Simulation summary

Holes in Mg3CdS4 (P-43m) was studied in HSE06+SOC, where its thermopower S with 1e+18 carriers/cm³ at 600 K equals 770 uV/K, its thermopower S with 1e+19 carriers/cm³ at 600 K equals 572 uV/K, its thermopower S with 1e+20 carriers/cm³ at 600 K equals 375 uV/K and its thermopower S with 1e+21 carriers/cm³ at 600 K equals 190 uV/K.
PtCoO₂ (R3̄m) was studied in DFT-r2SCAN, where its maximum phonon energy equals 93 meV.